Simulation summary

1. In-Ga-O in the amorphous phase (In:Ga at. ratio 2:1), H atom (of a hydroxyl; nearest O at 1.011 and 1.57 Å; its O has Ga at 1.93 Å (which has 6 O), In at 2.08 Å (5 O)) at an O vacancy holding two H (charge +2; as one H on metal and a hydroxyl; the missing O was bonded to 2 In and 2 Ga; nearest metals Ga at 1.8 Å, Ga at 1.9 Å, In at 2.7 Å, In at 3.2 Å and Ga at 3.5 Å): LAK on r2SCAN geometries (remark: such values missed their lab check, which had only other elements; a learned potential made the glass; includes a lasting rearrangement of the glass) ²H quadrupole coupling constant C_Q 0.162 MHz, EFG tensor asymmetry 0.09
2. In-Zn-O in the amorphous phase (In:Zn at. ratio 1:2), H atom (of a hydroxyl; nearest O at 1.025 and 1.52 Å; its O has Zn at 1.99 Å (which has 3 O), In at 2.17 Å (6 O), In at 2.30 Å (6 O)) at interstitial H (charge -1; as a hydroxyl; nearest metals Zn at 2.3 Å, Zn at 2.5 Å, In at 2.6 Å, In at 2.6 Å and In at 2.8 Å): HSE06 on r2SCAN geometries (remark: such values missed their lab check, which had only other elements; a learned potential made the glass; it may ionize in a larger cell; metals trap two of the electrons, and in HSE06 such forms are almost never as stable as charge +1; includes a lasting rearrangement of the glass) ²H quadrupole coupling constant C_Q 0.139 MHz, EFG tensor asymmetry 0.02
3. amorphous In-Ga-Zn-O (In:Ga:Zn = 1:1:2), H atom (of a hydroxyl; nearest O at 0.985 and 1.80 Å; its O has Zn at 1.94 Å (which has 4 O), Zn at 2.07 Å (4 O), In at 2.30 Å (6 O)) at an O vacancy holding two H (charge +2; as one H on metal and a hydroxyl; the missing O was bonded to 2 In and 2 Zn; nearest metals Zn at 1.9 Å, In at 2.2 Å, In at 2.5 Å, Zn at 2.6 Å and Ga at 3.3 Å): r²SCAN (remark: such values missed their lab check, which had only other elements; a learned potential made the glass) ²H quadrupole coupling constant C_Q 0.237 MHz, EFG tensor asymmetry 0.05
4. amorphous In-Ga-Zn-O (In:Ga:Zn = 1:4:1), H atom (neighbours In at 1.77 Å (which has 4 O); nearest O at 2.40 and 2.43 Å; H at 2.25 Å) at an O vacancy holding two H (charge 0; as two H on metals; the missing O was bonded to 1 In, 1 Ga and 1 Zn; nearest metals Ga at 1.7 Å, Zn at 2.1 Å, In at 2.3 Å, Ga at 3.3 Å and Ga at 3.7 Å): HSE06 on r2SCAN geometries (remark: such values missed their lab check, which had only other elements; a learned potential made the glass) ²H quadrupole coupling constant C_Q 0.053 MHz, EFG tensor asymmetry 0.20
5. Ga-Zn-O in the amorphous phase (Ga:Zn at. ratio 2:1), H atom (neighbours Ga at 1.57 Å (which has 4 O); nearest O at 2.52 and 2.59 Å) at interstitial H (charge -1; as H on metal; nearest metals Ga at 1.6 Å, Ga at 2.5 Å, Ga at 2.9 Å, Ga at 3.0 Å and Ga at 3.2 Å): LAK on r2SCAN geometries (remark: such values missed their lab check, which had only other elements; a learned potential made the glass; usually not the lowest form at this charge) ²H quadrupole coupling constant C_Q 0.071 MHz, EFG tensor asymmetry 0.16
6. amorphous In-Ga oxide (In:Ga = 3:1), H atom (of a hydroxyl; nearest O at 0.987 and 1.56 Å; its O has Ga at 1.99 Å (which has 6 O), In at 2.13 Å (4 O)) at interstitial H (charge -1; as a hydroxyl; nearest metals Ga at 2.7 Å, Ga at 2.7 Å, In at 2.8 Å, In at 2.8 Å and Ga at 3.2 Å): HSE06 on r2SCAN geometries (remark: such values missed their lab check, which had only other elements; a learned potential made the glass; metals trap two of the electrons, and in HSE06 such forms are almost never as stable as charge +1; includes a lasting rearrangement of the glass) ²H quadrupole coupling constant C_Q 0.214 MHz, EFG tensor asymmetry 0.09
7. In-Zn-O in the amorphous phase (In:Zn at. ratio 2:1), H atom (neighbours In at 1.99 Å (which has 5 O), In at 2.06 Å (5 O); nearest O at 2.58 and 2.63 Å) at interstitial H (charge -1; as H on metal; nearest metals In at 2.0 Å, In at 2.1 Å, In at 2.8 Å, In at 3.0 Å and Zn at 3.0 Å): HSE06 on r2SCAN geometries (remark: such values missed their lab check, which had only other elements; a learned potential made the glass; usually not the lowest form at this charge; includes a lasting rearrangement of the glass) ²H quadrupole coupling constant C_Q 0.046 MHz, EFG tensor asymmetry 0.06
8. Ga-Zn-O in the amorphous phase (Ga:Zn at. ratio 1:2), H atom (of a hydroxyl; nearest O at 0.974 and 1.98 Å; its O has Ga at 1.92 Å (which has 4 O), Zn at 2.12 Å (4 O), Zn at 2.34 Å (5 O)) at interstitial H (charge -1; as a hydroxyl; nearest metals Zn at 2.5 Å, Ga at 2.5 Å, Zn at 2.6 Å, Zn at 2.7 Å and Zn at 3.0 Å): HSE06 on r2SCAN geometries (remark: such values missed their lab check, which had only other elements; a learned potential made the glass; metals trap two of the electrons, and in HSE06 such forms are almost never as stable as charge +1; includes a lasting rearrangement of the glass) ²H quadrupole coupling constant C_Q 0.269 MHz, EFG tensor asymmetry 0.05
9. amorphous In-Ga-Zn-O (In:Ga:Zn = 5:1:6), H atom (neighbours In at 1.79 Å (which has 4 O); nearest O at 2.47 and 2.52 Å) at an O vacancy with one H 2.7 Å away (charge -1; as H on metal; the missing O was bonded to 2 In and 2 Zn; the metals nearest to the vacant site are In at 1.7 Å, Zn at 1.9 Å, In at 2.0 Å, Zn at 2.7 Å and Ga at 3.6 Å): r²SCAN (remark: such values missed their lab check, which had only other elements; a learned potential made the glass; it may ionize in a larger cell; metals trap two of the electrons, and in HSE06 such forms are almost never as stable as charge +1) ²H quadrupole coupling constant C_Q 0.043 MHz, EFG tensor asymmetry 0.15
10. amorphous In-Ga-Zn-O (In:Ga:Zn = 5:1:3), H atom (of a hydroxyl; nearest O at 1.002 and 1.67 Å; its O has Zn at 2.09 Å (which has 5 O), In at 2.13 Å (5 O), In at 2.49 Å (5 O)) at interstitial H (charge -1; as a hydroxyl; nearest metals Zn at 2.3 Å, Zn at 2.4 Å, In at 2.5 Å, Zn at 2.7 Å and Ga at 2.8 Å): r²SCAN (remark: such values missed their lab check, which had only other elements; a learned potential made the glass; the structure isn't a minimum in HSE06; it may ionize in a larger cell; metals trap two of the electrons, and in HSE06 such forms are almost never as stable as charge +1; includes a lasting rearrangement of the glass) ²H quadrupole coupling constant C_Q 0.186 MHz, EFG tensor asymmetry 0.10
11. Ga-Zn-O in the amorphous phase (Ga:Zn at. ratio 1:5), H atom (of a hydroxyl; nearest O at 0.987 and 1.84 Å; its O has Zn at 1.97 Å (which has 4 O), Zn at 2.04 Å (4 O), Zn at 2.12 Å (5 O)) at interstitial H (charge +1; as a hydroxyl; nearest metals Zn at 2.4 Å, Zn at 2.4 Å, Zn at 2.5 Å, Zn at 2.5 Å and Zn at 2.7 Å): LAK on r2SCAN geometries (remark: such values missed their lab check, which had only other elements; a learned potential made the glass) ²H quadrupole coupling constant C_Q 0.226 MHz, EFG tensor asymmetry 0.05
12. amorphous In-Ga-Zn-O (In:Ga:Zn = 2:3:1), H atom (neighbours Ga at 1.53 Å (which has 3 O); nearest O at 2.26 and 2.64 Å) at an O vacancy with one H 3.0 Å away (charge -1; as H on metal; the missing O was bonded to 2 Ga and 1 Zn; the metals nearest to the vacant site are Zn at 1.8 Å, In at 2.0 Å, In at 2.5 Å, Ga at 3.3 Å and Ga at 3.5 Å): HSE06 on r2SCAN geometries (remark: such values missed their lab check, which had only other elements; a learned potential made the glass; metals trap two of the electrons, and in HSE06 such forms are almost never as stable as charge +1; includes a lasting rearrangement of the glass) ²H quadrupole coupling constant C_Q 0.086 MHz, EFG tensor asymmetry 0.05
13. In-Zn-O in the amorphous phase (In:Zn at. ratio 1:3), H atom (of a hydroxyl; nearest O at 0.977 and 1.96 Å; its O has Zn at 2.03 Å (which has 5 O), In at 2.23 Å (5 O)) at two interstitial H from a split H2 (charge 0; as one H on metal and a hydroxyl; the metals nearest to either H are Zn at 1.6 Å, Zn at 1.7 Å, Zn at 2.5 Å, Zn at 2.5 Å and In at 2.7 Å): r²SCAN (remark: such values missed their lab check, which had only other elements; a learned potential made the glass; includes a lasting rearrangement of the glass) ²H quadrupole coupling constant C_Q 0.261 MHz, EFG tensor asymmetry 0.01
14. amorphous In-Ga-Zn-O (In:Ga:Zn = 1:3:2), H atom (of a hydroxyl; nearest O at 0.974 and 2.35 Å; its O has Ga at 1.95 Å (which has 5 O), Ga at 1.99 Å (5 O)) at interstitial H (charge +1; as a hydroxyl; nearest metals Ga at 2.5 Å, Ga at 2.5 Å, Ga at 3.3 Å, Zn at 3.4 Å and Ga at 3.5 Å): r²SCAN (remark: such values missed their lab check, which had only other elements; a learned potential made the glass) ²H quadrupole coupling constant C_Q 0.274 MHz, EFG tensor asymmetry 0.10
15. In-Zn-O in the amorphous phase (In:Zn at. ratio 5:1), H atom (neighbours In at 1.78 Å (which has 3 O), In at 2.29 Å (5 O); nearest O at 2.63 and 2.78 Å) at an O vacancy holding one H (charge +1; as H on metal; the missing O was bonded to 4 In; nearest metals In at 2.0 Å, In at 2.4 Å, In at 2.5 Å, In at 2.7 Å and Zn at 3.1 Å): r²SCAN (remark: such values missed their lab check, which had only other elements; a learned potential made the glass) ²H quadrupole coupling constant C_Q 0.048 MHz, EFG tensor asymmetry 0.23
16. In-Zn-O in the amorphous phase (In:Zn at. ratio 1:5), H atom (neighbours Zn at 1.62 Å (which has 3 O); nearest O at 2.46 and 2.76 Å; H at 1.50 Å) at two interstitial H from a split H2 (charge 0; as one H on metal and a hydroxyl; the metals nearest to either H are Zn at 1.6 Å, Zn at 2.4 Å, Zn at 2.5 Å, In at 2.6 Å and In at 2.7 Å): LAK on r2SCAN geometries (remark: such values missed their lab check, which had only other elements; a learned potential made the glass; includes a lasting rearrangement of the glass) ²H quadrupole coupling constant C_Q 0.056 MHz, EFG tensor asymmetry 0.43